{"compound": "CuGa4AlTe8", "space_group": "P-42m", "system": "uniaxial strain ε = +1.5% along [001]", "method": "PBEsol", "median of the optical transition energies [eV]": 3.096, "total energy per atom referenced to zero strain [meV per atom]": 0.758, "tension-positive uniaxial stress [GPa]": 0.574}
{"compound": "silver gallate", "space_group": "Pna21", "system": "-1% equibiaxial strain in (100)", "method": "r²SCAN", "median of the optical transition energies [eV]": 6.781, "total energy per atom referenced to zero strain [meV per atom]": 0.628, "average in-plane stress (tensile positive) [GPa]": -0.628}
{"compound": "K2SrPbGe2O7", "space_group": "P3", "method": "PBEsol", "median of the optical transition energies [eV]": 7.783}
{"compound": "MgCdAgInS4", "space_group": "Cm", "system": "strained +1.8% in shear between [001] and [010]", "method": "r²SCAN", "median of the optical transition energies [eV]": 6.116, "total energy per atom referenced to zero strain [meV per atom]": 0.398, "stress in shear [GPa]": 0.295}
{"compound": "copper trifluoride", "space_group": "C2/m", "system": "strained +1.5% in shear between [010] and [001]", "method": "HSE06+D3(BJ)", "remark": "doubtful: the result may have an error that comes from the set-up or the analysis", "median of the optical transition energies [eV]": 5.819}
{"compound": "TlYbF3", "space_group": "Pm-3m", "method": "HSE06+BSE", "median of the optical transition energies [eV]": 6.883}
{"compound": "K3Ag3SbAs", "space_group": "R3m", "method": "PBEsol", "median of the optical transition energies [eV]": 2.757}
{"compound": "indium(II) selenide", "space_group": "P41212", "method": "PBEsol", "median of the optical transition energies [eV]": 3.400}